Relaxed structures from a DFT study of the etch step (*O)SiF(CH3)2 + H2O(g) → *OH + SiF(CH3)2(OH)(g) (H2O breaking the last Si-O back bond) on α-cristobalite SiO2(101) with 4.9 single silanols per nm²

They can include metastable forms, forms that only their symmetry keeps from distorting, and reference structures, such as a clean host or a free molecule. Many lattices were held, and may come from another functional. Learned potentials proposed many of the starting structures, and made any amorphous part.

A slab (2 C, 1 F, 21 H, 64 O and 33 Si atoms), relaxed in r2SCAN+rVV10 with the first 40 atoms held:
121
Lattice="12.8567 0 0 -2.0524 12.6918 0 0 0 25" pbc="T T F"
H 7.08 2.814 6
H 3.353 5.987 6
H -0.375 9.16 6
H 8.755 12.333 6
H 1.73 0.184 6.474
H 10.859 3.357 6.474
H 7.132 6.53 6.474
H 3.405 9.703 6.474
O 5.86 1.102 7.332
O 2.133 4.275 7.332
O 11.262 7.448 7.332
O 7.535 10.621 7.332
Si 6.589 2.542 7.355
Si 2.862 5.715 7.355
Si -0.866 8.888 7.355
Si 8.264 12.061 7.355
Si 2.254 0.295 7.843
O 9.267 0.518 7.774
Si 11.383 3.467 7.843
O 5.539 3.691 7.774
Si 7.656 6.64 7.843
O 1.812 6.864 7.774
Si 3.929 9.813 7.843
O 10.941 10.037 7.774
O 0 2.816 7.898
O 9.129 5.989 7.898
O 5.402 9.162 7.898
O 1.675 12.335 7.898
Si 5.232 0.017 8.345
O 2.383 1.84 8.29
Si 1.505 3.19 8.345
O 11.512 5.013 8.29
Si 10.634 6.363 8.345
O 7.785 8.186 8.29
Si 6.907 9.536 8.345
O 4.058 11.358 8.29
O 7.806 2.577 8.414
O 4.078 5.75 8.414
O 0.351 8.923 8.414
O 9.481 12.096 8.414
Si 9.108 1.722 8.85
O 10.409 2.678 8.865
Si 5.378 4.89 8.852
O 6.679 5.848 8.866
Si 1.651 8.064 8.855
O 2.953 9.021 8.866
Si 10.781 11.238 8.854
O -0.773 12.193 8.866
O 5.25 0.655 9.825
O 1.525 3.834 9.822
O 10.666 7.012 9.818
O 6.895 10.167 9.833
O 5.185 4.29 10.339
O 8.93 1.16 10.354
O 1.458 7.49 10.354
O 10.58 10.673 10.356
O 0.061 2.173 11.234
O 9.152 5.377 11.205
Si 9.966 6.778 11.246
O 1.723 11.688 11.236
Si 4.562 0.414 11.26
Si 0.844 3.594 11.259
O 5.424 8.554 11.302
Si 6.231 9.959 11.289
O 3.543 1.626 11.583
O -0.18 4.8 11.583
O 8.962 8.002 11.557
O 5.245 11.194 11.628
Si 9.394 1.41 11.885
Si 5.648 4.522 11.875
Si 1.913 7.696 11.897
Si 11.045 10.883 11.895
O 7.123 3.921 12.14
O -0.341 10.272 12.143
O 10.851 0.782 12.174
O 9.526 2.98 12.24
O 5.763 6.095 12.206
O 3.378 7.08 12.163
O 2.03 9.265 12.271
O -1.694 12.448 12.277
O 5.71 0.438 12.399
Si 12.405 1.147 12.388
O 2 3.617 12.39
Si 8.662 4.339 12.358
O 11.111 6.776 12.39
Si 4.925 7.463 12.402
O 7.41 9.97 12.399
Si 1.207 10.647 12.375
Si 3.321 2.746 12.736
Si -0.42 5.913 12.738
Si 8.727 9.094 12.732
O 8.318 0.664 12.832
O 4.595 3.739 12.825
O 0.844 6.917 12.833
O 9.993 10.096 12.842
Si 5.017 12.33 12.763
O -0.204 1.845 13.842
O 8.893 5.05 13.81
O 1.433 11.339 13.838
O 5.151 8.046 13.9
O 2.964 2.017 14.149
O -0.771 5.177 14.148
O 8.393 8.324 14.13
H 0.709 1.812 14.167
H 9.796 4.992 14.158
H 8.698 7.411 14.219
H 6.073 8.133 14.182
H 2.324 11.246 14.2
O 4.779 11.644 14.201
H 3.348 1.146 14.309
H -0.416 4.29 14.287
H 7.713 12.032 14.875
H 7.549 10.342 15.377
C 7.273 11.37 15.626
Si 5.444 11.579 15.707
H 4.576 9.327 16.122
F 7.189 0.309 16.378
C 4.531 10.286 16.646
H 7.724 11.609 16.593
H 3.477 10.558 16.758
H 4.944 10.152 17.649

A slab (2 C, 1 F, 21 H, 64 O and 33 Si atoms), relaxed in r2SCAN+rVV10 with the first 40 atoms held:
121
Lattice="12.8567 0 0 -2.0524 12.6918 0 0 0 25" pbc="T T F"
H 7.08 2.814 6
H 3.353 5.987 6
H -0.375 9.16 6
H 8.755 12.333 6
H 1.73 0.184 6.474
H 10.859 3.357 6.474
H 7.132 6.53 6.474
H 3.405 9.703 6.474
O 5.86 1.102 7.332
O 2.133 4.275 7.332
O 11.262 7.448 7.332
O 7.535 10.621 7.332
Si 6.589 2.542 7.355
Si 2.862 5.715 7.355
Si -0.866 8.888 7.355
Si 8.264 12.061 7.355
Si 2.254 0.295 7.843
O 9.267 0.518 7.774
Si 11.383 3.467 7.843
O 5.539 3.691 7.774
Si 7.656 6.64 7.843
O 1.812 6.864 7.774
Si 3.929 9.813 7.843
O 10.941 10.037 7.774
O 0 2.816 7.898
O 9.129 5.989 7.898
O 5.402 9.162 7.898
O 1.675 12.335 7.898
Si 5.232 0.017 8.345
O 2.383 1.84 8.29
Si 1.505 3.19 8.345
O 11.512 5.013 8.29
Si 10.634 6.363 8.345
O 7.785 8.186 8.29
Si 6.907 9.536 8.345
O 4.058 11.358 8.29
O 7.806 2.577 8.414
O 4.078 5.75 8.414
O 0.351 8.923 8.414
O 9.481 12.096 8.414
Si 9.107 1.722 8.851
O 10.409 2.676 8.866
Si 5.378 4.892 8.856
O 6.681 5.847 8.865
Si 1.647 8.064 8.852
O 2.954 9.017 8.868
Si 10.781 11.238 8.853
O -0.773 12.194 8.866
O 5.262 0.655 9.824
O 1.536 3.835 9.821
O 10.67 7.009 9.819
O 6.906 10.144 9.845
O 1.408 7.495 10.344
O 8.927 1.156 10.355
O 5.186 4.315 10.354
O 10.586 10.673 10.353
O 0.081 2.16 11.22
O 9.172 5.365 11.21
O 1.776 11.651 11.229
Si 4.59 0.389 11.261
Si 0.86 3.58 11.257
Si 9.98 6.77 11.251
O 5.469 8.519 11.346
Si 6.275 9.921 11.315
O 3.553 1.583 11.593
O -0.167 4.778 11.591
O 8.981 7.992 11.571
O 5.282 11.156 11.652
Si 9.409 1.396 11.882
Si 5.651 4.52 11.895
Si 1.911 7.666 11.873
Si 11.069 10.879 11.886
O 3.373 7.016 12.034
O 7.131 3.918 12.136
O -0.314 10.262 12.11
O 10.871 0.771 12.152
O 9.53 2.964 12.247
O 5.752 6.078 12.294
O 2.051 9.227 12.28
O -1.661 12.445 12.27
O 5.746 0.42 12.393
Si 12.424 1.135 12.373
O 2.018 3.589 12.388
Si 8.672 4.329 12.359
O 11.132 6.761 12.387
Si 4.884 7.44 12.415
O 7.447 9.936 12.429
Si 1.234 10.616 12.362
Si 3.334 2.712 12.737
Si -0.407 5.895 12.743
O 8.348 0.638 12.842
O 4.61 3.699 12.83
O 0.864 6.891 12.836
Si 8.779 9.073 12.769
O 10.026 10.105 12.841
Si 5.046 12.307 12.763
O -0.198 1.839 13.829
O 8.895 5.03 13.816
O 1.446 11.32 13.824
O 4.884 8.033 13.916
H 9.806 5.014 14.148
H 0.714 1.808 14.156
O 2.984 1.975 14.151
O -0.761 5.157 14.152
H 8.66 7.35 14.191
O 8.578 8.312 14.18
H 2.326 11.206 14.206
O 4.779 11.644 14.212
H 3.296 1.067 14.251
H -0.422 4.261 14.277
H 5.666 8.451 14.299
F 6.356 9.921 15.366
H 9.386 0.064 15.554
Si 5.44 11.214 15.647
H 3.528 9.837 16.281
C 6.548 12.538 16.283
H 8.05 0.772 16.469
C 4.061 10.675 16.742
H 3.344 11.482 16.92
H 7.028 12.233 17.217
H 4.429 10.337 17.713

A slab (2 C, 1 F, 21 H, 64 O and 33 Si atoms), relaxed in r2SCAN+rVV10 with the first 40 atoms held:
121
Lattice="12.8567 0 0 -2.0524 12.6918 0 0 0 25" pbc="T T F"
H 7.08 2.814 6
H 3.353 5.987 6
H -0.375 9.16 6
H 8.755 12.333 6
H 1.73 0.184 6.474
H 10.859 3.357 6.474
H 7.132 6.53 6.474
H 3.405 9.703 6.474
O 5.86 1.102 7.332
O 2.133 4.275 7.332
O 11.262 7.448 7.332
O 7.535 10.621 7.332
Si 6.589 2.542 7.355
Si 2.862 5.715 7.355
Si -0.866 8.888 7.355
Si 8.264 12.061 7.355
Si 2.254 0.295 7.843
O 9.267 0.518 7.774
Si 11.383 3.467 7.843
O 5.539 3.691 7.774
Si 7.656 6.64 7.843
O 1.812 6.864 7.774
Si 3.929 9.813 7.843
O 10.941 10.037 7.774
O 0 2.816 7.898
O 9.129 5.989 7.898
O 5.402 9.162 7.898
O 1.675 12.335 7.898
Si 5.232 0.017 8.345
O 2.383 1.84 8.29
Si 1.505 3.19 8.345
O 11.512 5.013 8.29
Si 10.634 6.363 8.345
O 7.785 8.186 8.29
Si 6.907 9.536 8.345
O 4.058 11.358 8.29
O 7.806 2.577 8.414
O 4.078 5.75 8.414
O 0.351 8.923 8.414
O 9.481 12.096 8.414
Si 9.108 1.722 8.849
O 10.409 2.677 8.865
Si 5.378 4.89 8.853
O 6.679 5.848 8.866
Si 1.65 8.065 8.855
O 2.954 9.02 8.867
Si 10.78 11.239 8.853
O -0.772 12.192 8.867
O 5.262 0.652 9.826
O 1.532 3.833 9.823
O 10.66 7.009 9.821
O 6.895 10.163 9.835
O 8.925 1.155 10.35
O 5.183 4.291 10.341
O 1.447 7.499 10.356
O 10.574 10.677 10.355
O 0.074 2.159 11.222
O 9.157 5.366 11.21
O 1.746 11.664 11.221
Si 4.576 0.395 11.257
Si 0.854 3.579 11.259
Si 9.969 6.767 11.253
O 5.446 8.53 11.305
Si 6.24 9.943 11.294
O 3.544 1.597 11.578
O -0.17 4.783 11.588
O 8.966 7.987 11.58
O 5.242 11.166 11.642
Si 9.397 1.396 11.881
Si 5.649 4.507 11.878
Si 1.912 7.689 11.898
Si 11.047 10.88 11.892
O 10.858 0.769 12.147
O 7.126 3.907 12.134
O 3.378 7.067 12.136
O -0.337 10.264 12.119
O 9.529 2.965 12.24
O 5.758 6.076 12.229
O 2.03 9.254 12.296
O -1.683 12.443 12.285
O 5.716 0.417 12.405
Si 12.407 1.139 12.378
O 2.01 3.591 12.392
Si 8.665 4.323 12.359
O 11.121 6.761 12.39
Si 4.922 7.448 12.401
O 7.419 9.965 12.403
Si 1.207 10.639 12.363
Si 3.329 2.715 12.734
Si -0.413 5.897 12.741
Si 8.735 9.091 12.746
O 8.323 0.646 12.824
O 4.601 3.71 12.824
O 0.851 6.903 12.836
O 10.003 10.091 12.843
Si 5.028 12.311 12.769
O -0.215 1.853 13.827
O 8.89 5.027 13.815
O 1.406 11.362 13.819
O 5.102 8.039 13.9
O 3 1.963 14.145
H 3.257 1.034 14.206
H 0.691 1.811 14.168
H 9.791 4.967 14.166
O -0.758 5.158 14.152
H 6.009 8.192 14.198
O 8.405 8.349 14.157
H 2.294 11.288 14.192
O 4.798 11.63 14.209
H -0.434 4.256 14.268
H 8.705 7.437 14.262
H 6.883 10.002 15.818
Si 5.108 11.703 15.818
F 8.142 0.251 16.052
H 5.303 9.297 16.203
H 5.118 0.292 16.311
C 5.95 10.163 16.366
H 2.796 11.249 16.572
C 3.519 12.062 16.69
H 6.19 10.211 17.431
H 3.684 12.195 17.763

A slab (2 C, 1 F, 21 H, 64 O and 33 Si atoms), relaxed in r2SCAN+rVV10 with the first 40 atoms held:
121
Lattice="12.8567 0 0 -2.0524 12.6918 0 0 0 25" pbc="T T F"
H 7.08 2.814 6
H 3.353 5.987 6
H -0.375 9.16 6
H 8.755 12.333 6
H 1.73 0.184 6.474
H 10.859 3.357 6.474
H 7.132 6.53 6.474
H 3.405 9.703 6.474
O 5.86 1.102 7.332
O 2.133 4.275 7.332
O 11.262 7.448 7.332
O 7.535 10.621 7.332
Si 6.589 2.542 7.355
Si 2.862 5.715 7.355
Si -0.866 8.888 7.355
Si 8.264 12.061 7.355
Si 2.254 0.295 7.843
O 9.267 0.518 7.774
Si 11.383 3.467 7.843
O 5.539 3.691 7.774
Si 7.656 6.64 7.843
O 1.812 6.864 7.774
Si 3.929 9.813 7.843
O 10.941 10.037 7.774
O 0 2.816 7.898
O 9.129 5.989 7.898
O 5.402 9.162 7.898
O 1.675 12.335 7.898
Si 5.232 0.017 8.345
O 2.383 1.84 8.29
Si 1.505 3.19 8.345
O 11.512 5.013 8.29
Si 10.634 6.363 8.345
O 7.785 8.186 8.29
Si 6.907 9.536 8.345
O 4.058 11.358 8.29
O 7.806 2.577 8.414
O 4.078 5.75 8.414
O 0.351 8.923 8.414
O 9.481 12.096 8.414
Si 9.108 1.722 8.848
Si 10.776 11.238 8.85
O 10.409 2.678 8.864
Si 5.378 4.89 8.854
O 6.679 5.848 8.866
Si 1.651 8.068 8.859
O 2.956 9.02 8.866
O -0.773 12.188 8.868
O 5.272 0.64 9.832
O 1.535 3.83 9.825
O 10.662 7.012 9.82
O 6.913 10.158 9.833
O 8.931 1.152 10.348
O 5.185 4.292 10.344
O 10.529 10.671 10.342
O 1.458 7.531 10.374
O 0.09 2.149 11.229
O 9.162 5.364 11.208
O 1.749 11.661 11.23
Si 4.593 0.383 11.268
Si 0.867 3.571 11.265
Si 9.972 6.767 11.252
O 5.456 8.538 11.314
Si 6.255 9.946 11.289
O 3.566 1.593 11.576
O -0.156 4.775 11.6
O 8.964 7.98 11.588
O 5.267 11.185 11.6
Si 9.409 1.397 11.876
Si 5.65 4.511 11.882
Si 1.913 7.715 11.922
Si 11.041 10.858 11.865
O -0.344 10.222 12.012
O 10.868 0.767 12.148
O 7.129 3.915 12.14
O 9.536 2.966 12.236
O 5.751 6.079 12.234
O 3.382 7.1 12.162
O -1.675 12.419 12.266
O 5.734 0.405 12.418
Si 12.423 1.119 12.374
O 2.025 3.579 12.398
Si 8.671 4.324 12.357
O 11.126 6.756 12.386
Si 4.932 7.461 12.418
O 2.012 9.27 12.366
O 7.432 9.973 12.399
Si 1.171 10.649 12.362
Si 3.345 2.701 12.738
Si -0.407 5.897 12.743
O 8.335 0.655 12.826
O 4.609 3.708 12.831
O 0.854 6.903 12.842
Si 8.738 9.089 12.75
O 10.017 10.077 12.845
Si 5.053 12.299 12.753
O -0.195 1.812 13.833
O 8.904 5.02 13.816
O 1.259 11.449 13.777
O 5.142 8.049 13.914
O 3.031 1.933 14.143
H 9.816 4.988 14.142
H 3.235 0.986 14.159
H 0.716 1.779 14.162
O -0.768 5.166 14.155
H 6.057 8.215 14.181
O 8.394 8.352 14.162
O 4.92 11.559 14.172
H -0.408 4.283 14.299
H 8.696 7.442 14.27
H 1.804 11.106 14.502
H 5.854 1.275 15.718
Si 4.537 11.625 15.749
F 3.02 11.056 15.841
H 7.533 1.142 16.248
C 6.544 0.682 16.328
H 5.444 9.447 16.353
H 6.663 10.714 16.561
C 5.606 10.471 16.7
H 6.22 0.757 17.369
H 5.385 10.506 17.77

A slab (2 C, 1 F, 23 H, 65 O and 33 Si atoms), relaxed in r2SCAN+rVV10 with the first 40 atoms held:
124
Lattice="12.8567 0 0 -2.0524 12.6918 0 0 0 25" pbc="T T F"
H 7.08 2.814 6
H 3.353 5.987 6
H -0.375 9.16 6
H 8.755 12.333 6
H 1.73 0.184 6.474
H 10.859 3.357 6.474
H 7.132 6.53 6.474
H 3.405 9.703 6.474
O 5.86 1.102 7.332
O 2.133 4.275 7.332
O 11.262 7.448 7.332
O 7.535 10.621 7.332
Si 6.589 2.542 7.355
Si 2.862 5.715 7.355
Si -0.866 8.888 7.355
Si 8.264 12.061 7.355
Si 2.254 0.295 7.843
O 9.267 0.518 7.774
Si 11.383 3.467 7.843
O 5.539 3.691 7.774
Si 7.656 6.64 7.843
O 1.812 6.864 7.774
Si 3.929 9.813 7.843
O 10.941 10.037 7.774
O 0 2.816 7.898
O 9.129 5.989 7.898
O 5.402 9.162 7.898
O 1.675 12.335 7.898
Si 5.232 0.017 8.345
O 2.383 1.84 8.29
Si 1.505 3.19 8.345
O 11.512 5.013 8.29
Si 10.634 6.363 8.345
O 7.785 8.186 8.29
Si 6.907 9.536 8.345
O 4.058 11.358 8.29
O 7.806 2.577 8.414
O 4.078 5.75 8.414
O 0.351 8.923 8.414
O 9.481 12.096 8.414
Si 9.111 1.725 8.841
Si 10.776 11.238 8.848
O 10.41 2.68 8.863
Si 5.377 4.892 8.86
O 6.68 5.847 8.864
Si 1.645 8.064 8.852
O 2.956 9.012 8.868
O -0.773 12.188 8.866
O 5.291 0.611 9.849
O 1.545 3.835 9.821
O 10.683 7.018 9.813
O 6.908 10.126 9.855
O 8.95 1.15 10.339
O 1.394 7.493 10.341
O 10.52 10.671 10.336
O 5.193 4.327 10.365
O 0.144 2.112 11.212
O 9.182 5.359 11.177
Si 10 6.755 11.242
O 1.794 11.612 11.246
Si 4.634 0.331 11.296
Si 0.898 3.546 11.264
Si 6.306 9.9 11.335
O 5.495 8.501 11.386
O 3.613 1.541 11.62
O -0.151 4.72 11.617
O 8.995 7.966 11.581
O 5.33 11.138 11.702
Si 11.076 10.835 11.846
Si 9.457 1.414 11.85
Si 5.668 4.505 11.907
Si 1.903 7.648 11.868
O -0.318 10.174 11.936
O 3.373 6.998 11.993
O 10.908 0.764 12.123
O 7.158 3.916 12.122
O 9.585 2.981 12.209
Si 8.7 4.327 12.335
O 5.75 6.061 12.339
O 2.035 9.195 12.32
O -1.633 12.391 12.261
Si 12.47 1.093 12.362
O 2.067 3.557 12.381
O 11.152 6.724 12.376
Si 4.87 7.416 12.421
O 7.483 9.912 12.446
Si 1.19 10.579 12.351
O 5.77 0.331 12.46
Si -0.395 5.854 12.749
O 8.376 0.696 12.805
Si 3.372 2.673 12.754
O 4.647 3.665 12.843
O 0.881 6.843 12.835
Si 8.813 9.042 12.781
O 10.061 10.071 12.843
Si 5.127 12.308 12.8
O -0.159 1.787 13.821
O 8.928 5.031 13.79
O 1.269 11.289 13.801
O 4.789 8.014 13.926
H 9.837 5.003 14.128
H 0.752 1.756 14.152
O 3.001 1.944 14.165
O -0.769 5.142 14.166
H 8.683 7.334 14.22
O 8.618 8.297 14.2
H 8.219 11.764 14.187
H 3.305 1.033 14.278
H -0.395 4.269 14.333
O 5.096 11.696 14.306
H 5.555 8.41 14.366
H 1.793 10.773 14.471
H 3.264 9.13 14.931
H 3.703 10.58 14.937
C 7.872 12.017 15.191
H 9.974 0.412 15.297
O 3.016 9.994 15.295
F 6.255 9.762 15.523
Si 6.181 11.374 15.516
H 8.57 11.573 15.909
H 7.316 0.29 17.12
C 5.435 11.902 17.111
H 4.477 11.401 17.276
H 6.095 11.659 17.948

A slab (2 C, 1 F, 23 H, 65 O and 33 Si atoms), relaxed in r2SCAN+rVV10 with the first 40 atoms held:
124
Lattice="12.8567 0 0 -2.0524 12.6918 0 0 0 25" pbc="T T F"
H 7.08 2.814 6
H 3.353 5.987 6
H -0.375 9.16 6
H 8.755 12.333 6
H 1.73 0.184 6.474
H 10.859 3.357 6.474
H 7.132 6.53 6.474
H 3.405 9.703 6.474
O 5.86 1.102 7.332
O 2.133 4.275 7.332
O 11.262 7.448 7.332
O 7.535 10.621 7.332
Si 6.589 2.542 7.355
Si 2.862 5.715 7.355
Si -0.866 8.888 7.355
Si 8.264 12.061 7.355
Si 2.254 0.295 7.843
O 9.267 0.518 7.774
Si 11.383 3.467 7.843
O 5.539 3.691 7.774
Si 7.656 6.64 7.843
O 1.812 6.864 7.774
Si 3.929 9.813 7.843
O 10.941 10.037 7.774
O 0 2.816 7.898
O 9.129 5.989 7.898
O 5.402 9.162 7.898
O 1.675 12.335 7.898
Si 5.232 0.017 8.345
O 2.383 1.84 8.29
Si 1.505 3.19 8.345
O 11.512 5.013 8.29
Si 10.634 6.363 8.345
O 7.785 8.186 8.29
Si 6.907 9.536 8.345
O 4.058 11.358 8.29
O 7.806 2.577 8.414
O 4.078 5.75 8.414
O 0.351 8.923 8.414
O 9.481 12.096 8.414
Si 9.109 1.721 8.849
O 10.408 2.679 8.863
Si 5.379 4.892 8.853
O 6.679 5.85 8.865
Si 1.649 8.065 8.851
O 2.954 9.018 8.868
Si 10.778 11.238 8.853
O -0.773 12.19 8.866
O 5.259 0.627 9.839
O 1.539 3.838 9.82
O 10.669 7.019 9.816
O 6.895 10.17 9.832
O 8.941 1.148 10.346
O 1.442 7.476 10.342
O 10.554 10.668 10.348
O 5.196 4.314 10.352
O 0.129 2.135 11.225
O 9.179 5.367 11.199
Si 4.607 0.399 11.295
Si 0.878 3.57 11.263
Si 9.986 6.77 11.25
O 5.454 8.551 11.314
Si 6.255 9.966 11.297
O 1.74 11.69 11.299
O 3.599 1.626 11.603
O -0.165 4.757 11.598
O 8.975 7.979 11.588
O 5.262 11.183 11.662
Si 9.434 1.396 11.87
Si 5.68 4.525 11.884
Si 1.915 7.667 11.877
Si 11.065 10.848 11.875
O -0.323 10.206 12.041
O 10.897 0.768 12.125
O 7.154 3.922 12.132
O 3.388 7.044 12.106
O 9.568 2.97 12.212
O 5.793 6.099 12.246
Si 8.7 4.322 12.349
O 2.051 9.228 12.271
O -1.652 12.408 12.277
O 5.759 0.427 12.428
Si 12.45 1.112 12.373
O 2.04 3.611 12.39
O 11.142 6.759 12.382
Si 4.921 7.447 12.371
O 7.442 9.968 12.394
Si 1.204 10.605 12.381
Si 3.362 2.747 12.748
Si -0.402 5.883 12.741
O 8.367 0.669 12.827
O 4.63 3.75 12.841
O 0.872 6.877 12.831
Si 8.747 9.087 12.751
O 10.032 10.065 12.846
Si 5.075 12.328 12.81
O -0.172 1.816 13.826
O 8.931 5.017 13.808
O 5.049 8.057 13.891
O 1.396 11.231 13.867
H 9.837 4.967 14.149
H 0.735 1.77 14.165
O 3.007 2.028 14.168
O -0.762 5.164 14.158
H 5.951 8.252 14.189
O 8.383 8.348 14.156
H -0.399 4.283 14.311
H 8.718 7.451 14.284
O 5 11.717 14.297
H 3.447 1.192 14.362
H 1.943 10.679 14.458
H 4.31 11.066 14.517
H 3.793 9.034 14.747
O 3.306 9.725 15.247
H 5.987 10.378 16.622
H 5.78 8.633 16.853
Si 3.618 9.798 16.88
H 3.296 12.227 16.961
C 5.429 9.618 17.176
H 1.771 11.368 17.243
C 2.843 11.365 17.459
F 2.873 8.564 17.569
H 5.674 9.718 18.236
H 2.967 11.495 18.537

A slab (2 C, 1 F, 23 H, 65 O and 33 Si atoms), relaxed in r2SCAN+rVV10 with the first 40 atoms held:
124
Lattice="12.8567 0 0 -2.0524 12.6918 0 0 0 25" pbc="T T F"
H 7.08 2.814 6
H 3.353 5.987 6
H -0.375 9.16 6
H 8.755 12.333 6
H 1.73 0.184 6.474
H 10.859 3.357 6.474
H 7.132 6.53 6.474
H 3.405 9.703 6.474
O 5.86 1.102 7.332
O 2.133 4.275 7.332
O 11.262 7.448 7.332
O 7.535 10.621 7.332
Si 6.589 2.542 7.355
Si 2.862 5.715 7.355
Si -0.866 8.888 7.355
Si 8.264 12.061 7.355
Si 2.254 0.295 7.843
O 9.267 0.518 7.774
Si 11.383 3.467 7.843
O 5.539 3.691 7.774
Si 7.656 6.64 7.843
O 1.812 6.864 7.774
Si 3.929 9.813 7.843
O 10.941 10.037 7.774
O 0 2.816 7.898
O 9.129 5.989 7.898
O 5.402 9.162 7.898
O 1.675 12.335 7.898
Si 5.232 0.017 8.345
O 2.383 1.84 8.29
Si 1.505 3.19 8.345
O 11.512 5.013 8.29
Si 10.634 6.363 8.345
O 7.785 8.186 8.29
Si 6.907 9.536 8.345
O 4.058 11.358 8.29
O 7.806 2.577 8.414
O 4.078 5.75 8.414
O 0.351 8.923 8.414
O 9.481 12.096 8.414
Si 9.11 1.723 8.844
O 10.409 2.68 8.864
Si 5.378 4.892 8.856
O 6.68 5.849 8.865
Si 1.648 8.065 8.852
O 2.956 9.016 8.868
Si 10.778 11.237 8.853
O -0.773 12.191 8.866
O 5.272 0.63 9.836
O 1.538 3.832 9.824
O 10.669 7.017 9.816
O 6.899 10.158 9.838
O 8.945 1.146 10.342
O 1.421 7.489 10.344
O 10.549 10.668 10.346
O 5.196 4.32 10.359
O 0.112 2.137 11.229
O 9.166 5.371 11.197
Si 9.981 6.77 11.247
Si 4.601 0.378 11.28
Si 0.878 3.566 11.267
O 5.469 8.525 11.323
Si 6.261 9.94 11.304
O 1.747 11.666 11.259
O 3.587 1.6 11.586
O -0.16 4.756 11.606
O 8.975 7.985 11.582
O 5.265 11.162 11.659
Si 9.434 1.404 11.862
Si 5.663 4.519 11.899
Si 1.903 7.676 11.878
Si 11.07 10.848 11.87
O -0.321 10.207 12.029
O 10.889 0.768 12.148
O 7.145 3.924 12.147
O 3.374 7.039 12.068
O 9.559 2.974 12.212
Si 8.69 4.329 12.349
O 5.762 6.085 12.291
O 2.043 9.23 12.29
O -1.654 12.41 12.268
O 5.751 0.407 12.421
Si 12.447 1.109 12.376
O 2.037 3.584 12.397
O 11.132 6.751 12.382
Si 4.896 7.444 12.391
O 7.442 9.963 12.409
Si 1.206 10.616 12.382
Si 3.355 2.707 12.745
Si -0.406 5.886 12.743
O 8.358 0.672 12.814
O 4.623 3.711 12.842
O 0.864 6.88 12.832
Si 8.757 9.085 12.752
O 10.03 10.077 12.845
Si 5.068 12.317 12.778
O -0.174 1.799 13.837
O 8.938 5.016 13.809
O 1.393 11.299 13.832
O 4.96 8.075 13.896
H 9.855 4.991 14.125
H 3.337 1.045 14.248
H 0.736 1.76 14.169
O 3.017 1.953 14.151
O -0.779 5.165 14.157
O 8.426 8.34 14.162
H -0.396 4.296 14.326
H 8.729 7.43 14.267
H 5.839 8.234 14.263
O 4.976 11.679 14.254
H 1.901 10.728 14.477
H 3.411 9.139 14.77
H 8.01 11.983 14.875
O 2.792 9.623 15.341
H 7.568 10.382 15.483
H 7.903 1.723 15.553
C 7.469 11.456 15.668
Si 5.703 11.972 15.694
H 3.371 10.053 15.985
C 7.444 1.01 16.245
H 6.371 1.221 16.28
H 7.964 11.679 16.617
F 4.913 10.988 16.703
H 7.858 1.193 17.24

A slab (2 C, 1 F, 23 H, 65 O and 33 Si atoms), relaxed in r2SCAN+rVV10 with the first 40 atoms held:
124
Lattice="12.8567 0 0 -2.0524 12.6918 0 0 0 25" pbc="T T F"
H 7.08 2.814 6
H 3.353 5.987 6
H -0.375 9.16 6
H 8.755 12.333 6
H 1.73 0.184 6.474
H 10.859 3.357 6.474
H 7.132 6.53 6.474
H 3.405 9.703 6.474
O 5.86 1.102 7.332
O 2.133 4.275 7.332
O 11.262 7.448 7.332
O 7.535 10.621 7.332
Si 6.589 2.542 7.355
Si 2.862 5.715 7.355
Si -0.866 8.888 7.355
Si 8.264 12.061 7.355
Si 2.254 0.295 7.843
O 9.267 0.518 7.774
Si 11.383 3.467 7.843
O 5.539 3.691 7.774
Si 7.656 6.64 7.843
O 1.812 6.864 7.774
Si 3.929 9.813 7.843
O 10.941 10.037 7.774
O 0 2.816 7.898
O 9.129 5.989 7.898
O 5.402 9.162 7.898
O 1.675 12.335 7.898
Si 5.232 0.017 8.345
O 2.383 1.84 8.29
Si 1.505 3.19 8.345
O 11.512 5.013 8.29
Si 10.634 6.363 8.345
O 7.785 8.186 8.29
Si 6.907 9.536 8.345
O 4.058 11.358 8.29
O 7.806 2.577 8.414
O 4.078 5.75 8.414
O 0.351 8.923 8.414
O 9.481 12.096 8.414
Si 10.777 11.24 8.844
Si 9.108 1.722 8.85
O 10.41 2.676 8.864
Si 5.379 4.893 8.856
O 6.681 5.849 8.864
Si 1.644 8.063 8.854
O 2.954 9.014 8.869
O -0.771 12.188 8.869
O 5.274 0.644 9.83
O 1.558 3.821 9.829
O 10.693 7.017 9.814
O 6.9 10.124 9.858
O 1.385 7.494 10.34
O 10.523 10.68 10.335
O 8.943 1.152 10.354
O 5.205 4.313 10.355
O 0.167 2.081 11.207
O 9.246 5.312 11.179
Si 10.037 6.723 11.249
Si 4.653 0.365 11.288
Si 0.913 3.519 11.27
O 1.867 11.615 11.275
O 5.526 8.498 11.428
Si 6.323 9.895 11.352
O 3.598 1.537 11.642
O -0.138 4.689 11.628
O 9.011 7.916 11.605
O 5.346 11.124 11.742
Si -1.737 10.825 11.829
Si 9.47 1.372 11.87
Si 5.703 4.508 11.888
O 3.408 6.966 11.913
Si 1.94 7.62 11.857
O -0.268 10.174 11.874
O 10.932 0.724 12.094
O 7.189 3.903 12.098
O 9.599 2.936 12.253
Si 8.73 4.297 12.338
O 5.788 6.057 12.315
O 2.068 9.169 12.315
Si 1.238 10.548 12.328
O -1.592 12.373 12.286
O 5.829 0.428 12.397
Si 12.484 1.067 12.356
O 2.065 3.517 12.408
O 11.196 6.717 12.373
Si 4.878 7.398 12.443
O 7.542 9.922 12.428
Si 3.406 2.688 12.77
O 4.685 3.668 12.829
Si -0.358 5.836 12.753
O 0.927 6.809 12.831
Si 8.86 9.041 12.754
O 10.132 10.031 12.83
Si 5.114 12.312 12.811
O 8.428 0.628 12.851
O -0.171 1.771 13.815
O 8.942 5.025 13.786
O 1.313 11.153 13.833
O 4.731 7.913 13.946
H 0.989 12.047 13.985
H 9.847 4.994 14.133
H 0.721 1.731 14.186
O 3.092 1.995 14.211
O -0.739 5.13 14.173
H 8.677 7.352 14.214
O 8.674 8.32 14.207
H -0.4 4.239 14.318
O 4.923 11.702 14.296
H 5.382 8.445 14.468
H 3.833 1.629 14.715
H 6.299 10.252 14.858
H 7.274 9.083 15.129
F 5.094 0.422 15.426
O 6.392 9.429 15.359
H 2.743 10.024 15.581
Si 4.179 11.995 15.734
C 3.367 10.475 16.355
H 7.847 1.008 16.459
H 4.122 9.746 16.659
C 7.44 0.085 16.882
H 6.22 12.094 17.074
H 2.736 10.699 17.22
H 6.976 0.325 17.842
